Computed values

gas-phase proton-transfer reaction WOCl4 + PH3 → WO(PH2)Cl3 + HCl by transition-state theory with Eckart tunneling on CCSD(T)//ωB97X-D3(BJ) (remark: the same calculation in ωB97M-V missed its lab check on rates; its basis overbinds saddles with such heavy atoms, so the barrier is probably too low) → log10 of the rate constant in cm³ molecule⁻¹ s⁻¹ (100 °C, high-pressure limit) -23.7, log10 of the rate constant in cm³ molecule⁻¹ s⁻¹ (200 °C, high-pressure limit) -21.5, log10 of the rate constant in cm³ molecule⁻¹ s⁻¹ (300 °C, high-pressure limit) -20.1, log10 of the rate constant in cm³ molecule⁻¹ s⁻¹ (400 °C, high-pressure limit) -19.0
gas-phase proton-transfer reaction IrHF5 + H2 → IrH2F4 + HF by transition-state theory with Eckart tunneling on ωB97M-V//ωB97X-D3(BJ) (remark: this method missed its lab check on rates; one step's saddle wasn't found in DFT; needs a change of spin, so may be far slower; a far lower saddle may exist; a path in another spin may be far faster; strong spin-orbit coupling is left out) → log10 of the rate constant in cm³ molecule⁻¹ s⁻¹ (100 °C, doublet path, high-pressure limit) -31.3, log10 of the rate constant in cm³ molecule⁻¹ s⁻¹ (200 °C, doublet path, high-pressure limit) -27.4, log10 of the rate constant in cm³ molecule⁻¹ s⁻¹ (300 °C, doublet path, high-pressure limit) -24.6, log10 of the rate constant in cm³ molecule⁻¹ s⁻¹ (400 °C, doublet path, high-pressure limit) -22.6